First-principles data

When CaSiSeO6 in No. 149 is calculated with HSE06, the E_f is -2.0 eV atom⁻¹.
When Ba2AlBiO6 in No. 225 is calculated with r2SCAN, the E_f is -2.5 eV atom⁻¹.